DFT results

DFT-PBE run on Cd2ZnTe3 (I-4m2), (100) surface, 4.6 Å film finished: EA = 3.40 eV
PET-OMAD-S (machine-learned potential) run on TaNbAsP (Imm2) (remark: without LO-TO splitting) finished: highest phonon wavenumber at q = 0 (without LO–TO splitting) = 371 cm^-1
DFT-PBE run on C, two-dimensional crystal, +3.2% in-plane biaxial strain finished: computed energy gap between occupied and unoccupied states = 0.000 eV
DFT-PBE run on V2B3 (Cmcm), (001) surface, 8.9 Å film finished: density of states within about 0.2 eV of the Fermi energy = 0.449 states/eV per atom
DFT-PBE run on SnSiGe2 (P3m1), In substituting for Sn, 25% In finished: density of states within about 0.4 eV of the Fermi energy = 0.145 states/eV per atom
DFT-PBE run on InBi, (100)-oriented film, thickness of about 10 Å, with substitution of the outermost Bi by Sb finished: average nearest-neighbor distance = 3.094 Å, out-of-plane distance between the outermost atoms = 7.363 Å, nearest-neighbour distance from a substitution site to the rest of the slab = 3.037 Å
PBE+D3(BJ) run on SnSSe (P21/m), two-dimensional crystal, 2L finished: cleaving energy = 0.35 J m-2
HSE06@PBE run on HfSe2(0 0 1) surface (P21/c), 13.2 Å thick film finished: EA = 3.98 eV
DFT-PBE run on InGaSe2 (P63mc) finished: computed minimum vertical band gap = 0.428 eV
DFT (LDA) run on In2AlAsSb2(0 1 0) surface (Imm2), 6.6 Å thick film finished: surface energy σ = 0.62 J m-2
r²SCAN+rVV10 run on FeB-type TiSi(1 0 0) surface, 13.1 Å thick film finished: surface energy σ = 2.71 J m-2
DFT-r2SCAN run on GaScAl2O6 (Imm2), N substituting for O (next to 2 Al and 1 Sc), 1 in 24 finished: computed width of the largest electronic gap close to E_F = 2.269 eV, computed energy gap between occupied and unoccupied states = 2.269 eV
DFT-r2SCAN run on TiSi3C4(11-20) surface (P3m1), 6.3 Å thick film finished: EA = 3.71 eV
DFT-PBE run on Ta2Si(1 0 1) surface (I4/mcm), 5.9 Å thick film finished: density of states within about 0.2 eV of the Fermi energy = 0.901 states/eV per atom
PBE+D3 run on ZnSnO3(1 0 0) surface (C2/m), 12.6 Å thick film finished: EA = 5.64 eV
DFT-PBEsol run on β-PtI2 (P21/c), (001) surface, 6.7 Å film finished: EA = 5.16 eV